DFT results

alpha-Cu3V2O8 (P-1), (011) surface, ending in Cu over O by r2SCAN -> moment within spheres of topmost atoms (Cu) 0.55 μB
Sr2MgMoO6 (I4/m), self-trapped electron by r2SCAN -> trapping energy 0.34 eV, level below conduction band 1.19 eV, distortion energy 0.85 eV